orthorhombic In<sub>3</sub>BiS<sub>2</sub>SeTe<sub>3</sub> (Imm2, #44) was studied in DFT-PBEsol, where its formation enthalpy equals -0.2 eV atom⁻¹. Within DFT-PBEsol, chalcopyrite BeGeAs<sub>2</sub> is found to have a directionally averaged hole effective mass (harmonic mean) of 0.176 m₀, a G<sub>H</sub> of 52.93 GPa, an aggregate Young's modulus Y (VRH) of 128.8 GPa, a second-order elastic constant C<sub>11</sub> of 126.7 GPa, a second-order elastic constant C<sub>12</sub> of 51.32 GPa and a second-order elastic constant C<sub>13</sub> of 49.14 GPa. Within DFT (r2SCAN), Cl substituting for Te (site 1 of 2) in Sc8Bi3AsTe4 (R-3m) (1 in 8) is found to have a lattice parameter a of 8.338 angstrom, a unit cell dimension c of 20.39 angstrom, an average distance from the dopant site to its 6 nearest neighbors of 3.310 angstrom and a relative change in volume per atom of 0.224 %. Within MACE-MPA-0 (machine-learned potential), an O atom occupying a N lattice site (O<sub>N</sub>) in tetragonal Ca<sub>2</sub>RhPdN (P4/mmm, #123) (1 in 6) is found to have a substitution energy of -2.4 eV. Within DFT-PBEsol, monoclinic KScSeS (C2/m, #12) (remark: doubtful) is found to have an average electron effective mass of 0.63 m₀. Within vdW-DF3-opt1, the (010) surface of orthorhombic LaScC (Pmmn, #59) (13.7 Å film) (remark: doubtful: it includes the strain energy of another functional's geometry) is found to have a surface energy γ of 1.0 J m-2. Within PET-OMat-S (machine-learned potential), the (100) surface of tetragonal NiHfAs<sub>2</sub> (P4/nmm, #129) (3.8 Å film) is found to have a surface energy γ of 0.9 J m-2. monoclinic Ta<sub>5</sub>MoIr<sub>6</sub> (Pm, #6) was studied in MACE-MPA-0 (machine-learned potential), where its volume per atom equals 16 Å3/atom. Within EAM (force field), orthorhombic Ti<sub>3</sub>Mo (Imma, #74) (remark: doubtful) is found to have a bulk modulus B of 136 GPa. The (10-10) surface of La6AlTe2 (P-62m) (7.5 Å film) was studied in HISS, where its vacuum work function equals 2.8 eV. Within DFT (LDA), the neutral N vacancy (V<sub>N</sub>) (site 2 of 2) in trigonal In<sub>4</sub>N<sub>2</sub>PAs (P3m1, #156) (32-atom cell, from the pure elements) is found to have a defect formation enthalpy ΔH<sub>f</sub> of 0.9 eV. Within DFT (r2SCAN), a N atom occupying an O lattice site (N<sub>O</sub>) in pyrite-type RuO<sub>2</sub> (1 in 32) is found to have a density of states within about 0.4 eV of the Fermi energy of 0.537 states/eV per atom.